Computed values

The ligand transfer Cl* + H(Me2amd) → Me2amd* + HCl (Me2amd = N,N'-dimethylacetamidinate), which hands Me2amd to a top Ni atom (originally bonded to 5 Cl) on NiCl2(10-14) (1.44 nm² cell) was studied in r2SCAN+rVV10 (remark: the saddle may be that of another motion), where its N-Ni separation at the saddle point (bond formed in the reaction) equals 1.97 Å, its H-Cl separation at the saddle point (bond formed in the reaction) equals 1.30 Å, its interatomic H-N distance in the activated complex (bond cleaved by the reaction) equals 2.91 Å, its Cl-Ni distance at the transition state, a bond that the reaction breaks, shorter of two equals 2.69 Å, its Cl-Ni interatomic distance at the saddle point, longer of two bonds the reaction breaks equals 2.85 Å and its lower bound on the imaginary frequency of the transition state equals 181 cm-1.